Computed values

formula  method  remark  thermodynamic energy threshold E_thr at 0 K [eV]
gas-phase dissociative electron attachment e⁻ + SiMe2(OEt)2 → SiMe(OEt)2 + CH3⁻  PBE0-D3(BJ)//ωB97X-D3(BJ)  not checked against measurements  3.97
reaction TiOI(g) + e⁻ → TiI(g) + O⁻(g)  r²SCAN-D4//ωB97X-D3(BJ)  not checked against measurements  5.63
gas-phase dissociative attachment (e + RhH(PF3)3 → PF3⁻ + RhH(PF3)2)  r²SCAN-D4//ωB97X-D3(BJ)  not checked against measurements  2.02
the gas-phase ion-pair formation e⁻ + AsH(NH2) → As(NH2)⁺ + H⁻ + e⁻  B2GP-PLYP-D3(BJ)//ωB97X-D3(BJ)  not checked against measurements  9.76